We ran PBEsol ΔSCF on r2SCAN+rVV10 geometries on a C atom (in C12H29N3Ta; bonded to 2 H, N and C; one of 4 alike) of the adsorbed product of the step O-H* + Ta(NtBu)(NEt2)3 → O-Ta(NtBu)(NEt2)2* + HNEt2 on hydroxylated monoclinic HfO2(-111), with 2.3 terminal OH and 2.3 bridging OH per nm² (coverage 0.76 per nm²) (remark: its lab check passed, but had no case like this; the product may have lower forms) and found that its C 1s BE (vs. E<sub>vac</sub> of the adsorbate-free surface, one-point calibration to experiment) is 290.35 eV.
We ran PBEsol ΔSCF on r2SCAN+rVV10 geometries on a C atom (in C4H10Ga; bonded to 2 H, C and Ga; one of 2 alike) of reacted GaEt3 (split into C4H10Ga (on O) and C2H5CuO (with CuO from the slab, with no bond to the surface)) on bare Cu<sub>2</sub>O (111) substrate (areal coverage of 0.81 per square nanometer) (remark: its lab check passed, but had no case like this; another termination may be more stable; the surface is metastable, as it has a lower form; includes a rearrangement of the slab; other products may be lower) and found that its C 1s BE (vs. E<sub>vac</sub> of the adsorbate-free surface, one-point calibration to experiment) is 288.90 eV.
When a C atom (bonded to 2 C and 2 Co) of intact adsorbed dicobalt hexacarbonyl tert-butylacetylene on bare C54-TiSi2(001) (coverage 0.64 per nm²) is calculated with RPBE ΔSCF on r2SCAN+rVV10 geometries (remark: its lab check passed, but had no case like this; the thin slab distorts; the surface is metastable, as it has a lower form; partly dissociated, with a bond stretched by over 18%), the C 1s binding energy (referenced to the Fermi level, calibrated to one measured line) is 283.65 eV.
When a C atom (bonded to 3 H and N; C-N 1.45 Å; one of 9 alike) of intact adsorbed Ta(NMe2)5 on hydroxyl-covered monoclinic ZrO<sub>2</sub>(-111) with a bridging OH density of 4.5 × 10¹⁴ cm⁻² (areal coverage of 0.75 per square nanometer) is calculated with HSE06 ΔSCF on r2SCAN+rVV10 geometries (remark: its lab check passed, but had no case like this; at best metastable, as a reacted form is lower; a bond of the surface opens), the C 1s BE (vs. E<sub>vac</sub> of the adsorbate-free surface, one-point calibration to experiment) is 289.57 eV.
We ran r2SCAN ΔSCF on r2SCAN+rVV10 geometries on a C atom (in C5H12CuNO; bonded to H, O and 2 C) of the adsorbed product of the step O-H* + Cu(dmap)2 → O-Cu(dmap)* + Hdmap (dmap = 1-dimethylamino-2-propoxo) on OH-terminated α-cristobalite SiO<sub>2</sub>(101) bearing 4.9 single Si–OH groups per square nanometer (areal coverage of 0.61 per square nanometer) (remark: its lab check passed, but had no case like this; the product may have lower forms) and found that its C 1s BE (vs. E<sub>vac</sub> of the adsorbate-free surface, one-point calibration to experiment) is 292.39 eV.
When a C atom (in C12H33HfN4; bonded to 2 H, N and C; C-N 1.46 Å, C-C 1.52 Å; one of 2 alike) of reacted Hf(NEtMe)4 (turned into C12H33HfN4 (with H from the slab, on O)) on hydroxylated cubic bixbyite In<sub>2</sub>O<sub>3</sub>(111) (3.4 bridging OH/nm²) (areal coverage of 0.56 per square nanometer) is calculated with PBEsol ΔSCF on r2SCAN+rVV10 geometries (remark: its lab check passed, but had no case like this; other products may be lower), the C 1s BE (vs. E<sub>vac</sub> of the adsorbate-free surface, one-point calibration to experiment) is 289.95 eV.
When a C atom (in a molecule with no bond to the surface; bonded to 3 H and N; one of 4 alike) of intact adsorbed Mo(NtBu)2(NMe2)2 on hydroxylated alpha-phase Al<sub>2</sub>O<sub>3</sub> (0001) with 15.3 × 10¹⁴ bridging OH groups per cm² (areal coverage of 0.73 per square nanometer) is calculated with r2SCAN ΔSCF on r2SCAN+rVV10 geometries (remark: its lab check passed, but had no case like this), the C 1s BE (vs. E<sub>vac</sub> of the adsorbate-free surface, one-point calibration to experiment) is 289.89 eV.
When a C atom (bonded to 3 H and S; one of 2 alike) of intact adsorbed Me2S2 on bare Cu(111) (coverage 1.14 per nm²) is calculated with RPBE ΔSCF on r2SCAN+rVV10 geometries (remark: its lab check passed, but had no case like this; at best metastable, as a reacted form is lower), the C 1s binding energy (referenced to the Fermi level, calibrated to one measured line) is 285.46 eV.
When a C atom (bonded to 3 H and N; C-N 1.49 Å) of intact adsorbed HNMe2 on AlN(0001), with three F for every four top Al atoms (coverage 1.00 per nm²) is calculated with PBEsol ΔSCF on r2SCAN+rVV10 geometries (remark: its lab check passed, but had no case like this; the slab has an unscreened polarization field; the slab's own field lowers the top's lines by roughly 0.55 eV against the substrate's; a bond of the surface opens), the C 1s BE (vs. E<sub>vac</sub> of the adsorbate-free surface, one-point calibration to experiment) is 291.64 eV.
When a C atom (bonded to 2 H, N and C; C-N 1.46 Å, C-C 1.53 Å; one of 3 alike) of intact adsorbed Zr(NEtMe)4 on pristine (0001) facet of β-phase Si<sub>3</sub>N<sub>4</sub> (areal coverage of 0.67 per square nanometer) is calculated with HSE06 ΔSCF on r2SCAN+rVV10 geometries (remark: its lab check passed, but had no case like this; the surface is metastable, as it has a lower form; partly dissociated, with a bond stretched by over 18%), the C 1s BE (vs. E<sub>vac</sub> of the adsorbate-free surface, one-point calibration to experiment) is 291.37 eV.
When a C atom (in C2H6Ga; bonded to 3 H and Ga; one of 2 alike) of the adsorbed product of the step O-H* + GaMe3 → O-GaMe2* + CH4 on OH/H-terminated Ge(100)-(2×1) (one of each per dimer, all OH on the same side of the dimer row) (areal coverage of 0.78 per square nanometer) is calculated with r2SCAN ΔSCF on r2SCAN+rVV10 geometries (remark: its lab check passed, but had no case like this; the product may have lower forms), the C 1s BE (vs. E<sub>vac</sub> of the adsorbate-free surface, one-point calibration to experiment) is 288.32 eV.
When a C atom (in C2H6Al; bonded to 3 H and Al) of the adsorbed product of the step AlHMe2 → AlMe2* + H* on clean W(110) (areal coverage of 0.88 per square nanometer) is calculated with RPBE ΔSCF on r2SCAN+rVV10 geometries (remark: its lab check passed, but had no case like this; the product may have lower forms), the C 1s binding energy (referenced to the Fermi level, calibrated to one measured line) is 283.28 eV.